Computed values

[a fit to the RPA's screening (on r2SCAN's bands)] Al7Te10 in R32: screening wavenumber = 1.13 Å⁻¹
[a fit to the RPA's screening (on r2SCAN's bands)] orthorhombic TaAsO4 in Pna21: screening wavenumber = 1.34 Å⁻¹
[a fit to the RPA's screening (on r2SCAN's bands)] tetragonal Rb2PdGeO4 in P42/n: screening wavenumber = 1.23 Å⁻¹
[a fit to the RPA's screening (on r2SCAN's bands)] hexagonal Al2(CO3)3 in P63/m: screening wavenumber = 1.37 Å⁻¹